Computed values

A Ga atom (neighbours O at 1.90, 1.91, 1.95 and 2.04 Å; H at 1.58 Å; nearest metal Ga at 2.81 Å; 1.58 Å from the defect) at interstitial H (charge -1; as H on metal; nearest metals Ga at 1.6 Å, Zn at 2.0 Å, Zn at 2.4 Å, Ga at 3.1 Å and Zn at 3.1 Å) in a-InGaZnO4 cooled at a rate of 3 × 10¹² K/s was studied in HSE06 ΔSCF on r²SCAN geometries (remark: not checked against measurements; a learned potential made the glass; usually not the lowest form at this charge; without the cell's charged background, about 0.2 eV higher per unit of positive charge), where its Ga 2p core-level shift (CLS) from the mean Ga binding energy in the pristine film equals -0.38 eV.